First-principles data

As<sub>7</sub>CCu<sub>4</sub>LaO<sub>32</sub>Sr<sub>7</sub> (Pm) by r2SCAN+U -> largest atomic moment 0.71 μB, magnetisation 0.00 T, lead of parallel spins over the best other order -10.8 meV per magnetic atom
Cs<sub>4</sub>Ga<sub>24</sub>RbTh<sub>10</sub> (Pmm2) by r2SCAN+rVV10 (remark: the magnetic order is undecided) -> largest atomic moment 0.07 μB, magnetisation 0.01 T, size of the spin polarisation at Fermi level 1 %
MnO<sub>12</sub>Si<sub>3</sub>V<sub>2</sub>Y<sub>2</sub> (I4<sub>1</sub>/acd) by r2SCAN+U -> volume 11.0 Å³/atom
HfZr2Ni2 (Pnnm), (110) surface, no spin by r2SCAN meta-GGA -> surface energy 1.82 J/m2
BiCu<sub>3</sub>KLa<sub>2</sub>O<sub>10</sub>Sr<sub>2</sub> (P-1) by r2SCAN meta-GGA -> shear modulus 49 GPa, Young's modulus 119 GPa
PdAu7 (I4/mmm) by r2SCAN meta-GGA -> formation energy -0.05 eV/atom
CsTa14Nb4W16S4 (P4/mmm) by r2SCAN meta-GGA -> volume 18.1 Å³/atom
LaTaO4 (C2/c) by r2SCAN meta-GGA -> density 7.70 g/cm³, energy above competing phases 7 meV/atom, cohesive energy 7.37 eV/atom
GdS<sub>6</sub>Sc<sub>3</sub> (P6<sub>3</sub>/m) by r2SCAN meta-GGA -> bulk modulus 74 GPa
AuNTaTi (P-3m1) by r2SCAN, quasi-harmonic to first order -> thermal expansion along c at 300 K by r2SCAN 8.9 10⁻⁶/K
Na2Sr4(O2)5 (C2/c) by r2SCAN meta-GGA -> bulk modulus 57 GPa
O<sub>5</sub>TiW (Cmcm) by r2SCAN+U -> formation energy -2.62 eV/atom
Be<sub>15</sub>Nb<sub>2</sub>Pd<sub>2</sub> (R-3m), compare: mixture by BEEF-vdW -> formation energy in BEEF-vdW -0.202 eV per atom, spread of the formation energy over BEEF-vdW's ensemble 0.037 eV per atom, spread of the energy above the mixture of its competing phases 10 meV per atom, share of the ensemble in which it lies below the mixture of its competing phases 0.00 %
Bi<sub>4</sub>Pd<sub>3</sub> (20-1) (C2/m), slab: large by r2SCAN meta-GGA -> adsorption energy of H by r2SCAN 0.02 eV, adsorption energy of CO by r2SCAN -0.55 eV, adsorption energy of H less that of CO by r2SCAN 0.57 eV
LaLiO<sub>6</sub>SrTe (010) (Pc) by r2SCAN meta-GGA -> surface energy 1.05 J/m2
BeIr<sub>6</sub>Y<sub>2</sub> (Fm-3m) by r2SCAN meta-GGA -> volume 15.7 Å³/atom